Simulation summary

HSE06 with spin–orbit coupling gives InP/In0.875Al0.125As0.1875P0.8125 on In0.25Ga0.75As(110) a conduction-band edge of In0.875Al0.125As0.1875P0.8125 above that of InP of 0.075 eV, a valence-band edge of InP above that of In0.875Al0.125As0.1875P0.8125 of -0.027 eV, a calculated band gap of InP of 1.430 eV and a calculated band gap of In0.875Al0.125As0.1875P0.8125 of 1.477 eV.
HSE06 with spin–orbit coupling gives the Al0.625Ga0.375P0.625Sb0.375/In0.3125Ga0.6875As0.9375P0.0625 heterojunction on a (110) GaAs substrate a conduction-band edge of In0.3125Ga0.6875As0.9375P0.0625 above that of Al0.625Ga0.375P0.625Sb0.375 of -0.238 eV, a valence-band edge of Al0.625Ga0.375P0.625Sb0.375 above that of In0.3125Ga0.6875As0.9375P0.0625 of -0.176 eV, a calculated band gap of Al0.625Ga0.375P0.625Sb0.375 of 1.383 eV and a calculated band gap of In0.3125Ga0.6875As0.9375P0.0625 of 0.968 eV.
HSE06 with spin–orbit coupling gives GaAs0.1875P0.5Sb0.3125/In0.625Ga0.375P on GaAs(001) a conduction-band edge of In0.625Ga0.375P above that of GaAs0.1875P0.5Sb0.3125 of -0.310 eV, a valence-band edge of GaAs0.1875P0.5Sb0.3125 above that of In0.625Ga0.375P of 0.574 eV, a calculated band gap of GaAs0.1875P0.5Sb0.3125 of 1.481 eV and a calculated band gap of In0.625Ga0.375P of 1.745 eV.
HSE06 with spin–orbit coupling predicts that the AlAs/GaAs heterojunction on a (001) GaAs0.8125P0.1875 substrate has a conduction-band edge of GaAs above that of AlAs of 0.034 eV, a valence-band edge of AlAs above that of GaAs of -0.596 eV, a calculated band gap of AlAs of 1.910 eV and a calculated band gap of GaAs of 1.348 eV. As measured, the interface of GaAs with AlAs has a conduction band offset of 0.29 eV (AlAs's edge is the higher, 300 K) and a valence band offset of 0.5 eV (in size, film, approximate value, MBE grown).